DFT results

| Compound | Space group | Case | Method | Remark | Result |
|---|---|---|---|---|---|
| orthorhombic SrBi₂Ta₂O₉ | Cmc2₁, no. 36 | Ca dopant on a Sr site | DFT-r2SCAN | this charge state isn't settled | Bader charge of the Ca atom in charge state +2 1.63 e |
| a-HfO₂ with a surface OH coverage of 6.7 per nm² | - | reaction InMe3 → InMe2* + Me* (InMe3 = trimethylindium), in-plane cell area 1.19 nm² | r2SCAN+rVV10 | not checked against measurements; one patch of a glass that a learned potential made | ΔE, separated reactants → adsorbed products -1.05 eV |
| Ni + Cs system (two neutral atoms in free space) | - | lowest state found, impact parameter b = 0, vs. E_cm | scalar-relativistic MP2 | not checked against measurements; less sure, as one determinant describes the pair poorly | closest-approach distance at 1 eV 2.058 Å; closest-approach distance at 3000 eV 0.4553 Å |
| an isolated pair of neutral H and Cu atoms | - | lowest electronic state found, relative to the separate atoms | scalar-relativistic Hartree-Fock | not checked against measurements | E_int at R = 0.05 Å 5743.1 eV; E_int at R = 0.07 Å 3617.0 eV; E_int at R = 0.1 Å 2130.7 eV; E_int at R = 0.125 Å 1496.8 eV; E_int at R = 0.15 Å 1102.3 eV; E_int at R = 0.2 Å 645.1 eV |
| sphalerite-structure Al₀.₇₅Sc₀.₂₅N:La (12.5 at.% of cations) | - | relaxed lattice parameters and positions (zero stress), one Al₃₀Sc₁₂La₆N₄₈ SQS, no configurational averaging | DFT-r2SCAN | not checked against measurements | E − E_wz 88.2 meV per formula unit |
| amorphous In-Ga-Zn oxide (In:Ga:Zn = 2:2:1) | - | O atom (bonded to 2 In and 1 Ga; 3.24 Å from the defect) at interstitial H (charge -1; as H on metal; nearest metals In at 1.8 Å, Ga at 1.9 Å, Zn at 3.3 Å, In at 3.4 Å and In at 3.4 Å) | DFT-r2SCAN | such values missed their lab check; a learned potential made the glass; usually not the lowest form at this charge; includes a lasting rearrangement of the glass | ¹⁷O quadrupolar coupling constant C_Q 2.85 MHz; electric-field-gradient (EFG) asymmetry η 0.65 |
| clean Ru(0001) surface | - | reaction Ru(dmbd)(CO)3 → Ru(dmbd)(CO)3* (between the inhibitors; Ru(dmbd)(CO)3 = tricarbonyl(2,3-dimethylbutadiene)ruthenium) at a full inhibitor layer of ethanol (bound by EtOH → C2H5O* + ½ H2; 5.7 per nm²), less one molecule per cell,, in-plane cell area 1.57 nm² | rev-vdW-DF2//r2SCAN+rVV10 | not checked against measurements; other bonds change too; the inhibitors move aside, over an unknown barrier | ΔE, separated reactants → adsorbed products -1.47 eV |
| Zr impurity at the Σ9 (221)[11̄0] symmetric tilt grain boundary in face-centered cubic Cu | - | solute coverage of one atom per 0.77 nm² | DFT-PBEsol | the same calculation in r2SCAN missed its lab check | E_seg,min (from a bulk Cu substitutional site, negative if bound) -0.74 eV |